| compound | symmetry | functional | relative In-s weight at the conduction band edge [%] |
|---|---|---|---|
| barium indate | Ima2, orthorhombic | DFT (r2SCAN) | 34.5 |